Computed values

With PBE0-D3(BJ)//ωB97X-D3(BJ), we obtain for gaseous Mo(EtCp)⁺ (triplet, rearranged, cation of: (ethylcyclopentadienyl)molybdenum) an electronic spin-state splitting E_quintet − E_triplet of 0.18 eV.